Calculated properties

formula, space group, case, functional, result
calcium palladium arsenide (Ca2Pd5As2), P4/mmm, (001) facet, the study of adsorption in BEEF-vdW (on RPBE's structures), spread of the adsorption energy of H over BEEF-vdW's ensemble 0.12 eV; spread of the adsorption energy of CO over BEEF-vdW's ensemble 0.13 eV; spread of the adsorption energy of H less that of CO over BEEF-vdW's ensemble 0.15 eV
intermetallic Nb7Co6(0001) surface, R-3m, -, the study of adsorption in BEEF-vdW (on RPBE's structures), spread of the adsorption energy of H over BEEF-vdW's ensemble 0.07 eV; spread of the adsorption energy of OH over BEEF-vdW's ensemble 0.17 eV; spread of the adsorption energy of H less that of OH over BEEF-vdW's ensemble 0.14 eV
MoSiB(150) surface, Cmcm, -, the study of adsorption in BEEF-vdW (on RPBE's structures), spread of the adsorption energy of H over BEEF-vdW's ensemble 0.08 eV; spread of the adsorption energy of CO over BEEF-vdW's ensemble 0.11 eV; spread of the adsorption energy of H less that of CO over BEEF-vdW's ensemble 0.09 eV
hafnium zirconium antimonide (Hf2ZrSb), Cmcm, (010) facet, the study of adsorption in BEEF-vdW (on RPBE's structures), spread of the adsorption energy of H over BEEF-vdW's ensemble 0.15 eV; spread of the adsorption energy of OH over BEEF-vdW's ensemble 0.21 eV; spread of the adsorption energy of H less that of OH over BEEF-vdW's ensemble 0.10 eV
Fe4Al3Si, I4/mmm, "(101) surface, slab: large", the study of adsorption in BEEF-vdW (on RPBE's structures), spread of the adsorption energy of H over BEEF-vdW's ensemble 0.06 eV; spread of the adsorption energy of Cl over BEEF-vdW's ensemble 0.15 eV; spread of the adsorption energy of H less that of Cl over BEEF-vdW's ensemble 0.12 eV
molybdenum cobalt boride (Mo3CoB3), Cmcm, (130) facet, the study of adsorption in BEEF-vdW (on RPBE's structures), spread of the adsorption energy of H over BEEF-vdW's ensemble 0.06 eV; spread of the adsorption energy of CO over BEEF-vdW's ensemble 0.17 eV; spread of the adsorption energy of H less that of CO over BEEF-vdW's ensemble 0.14 eV
intermetallic Ca2DyPd3(010) surface, Cmmm, -, the study of adsorption in BEEF-vdW (on RPBE's structures), spread of the adsorption energy of H over BEEF-vdW's ensemble 0.06 eV; spread of the adsorption energy of S over BEEF-vdW's ensemble 0.16 eV; spread of the adsorption energy of H less that of S over BEEF-vdW's ensemble 0.15 eV
intermetallic SrMgPt(101) surface, Pnma, -, the study of adsorption in BEEF-vdW (on RPBE's structures), spread of the adsorption energy of H over BEEF-vdW's ensemble 0.07 eV; spread of the adsorption energy of CO over BEEF-vdW's ensemble 0.18 eV; spread of the adsorption energy of H less that of CO over BEEF-vdW's ensemble 0.14 eV